First-principles data

Chevrel-phase Mo3Se4 / r²SCAN / unit-cell parameter a 9.726 angstrom / lattice parameter c 11.36 angstrom / D_calc 6.466 g/cm3 / average distance from each atom to its closest neighbor 2.547 angstrom; vs experimental value: a = 9.54, c = 11.21 Å, density = 6.81 g/cm³ (rhombohedral Chevrel phase)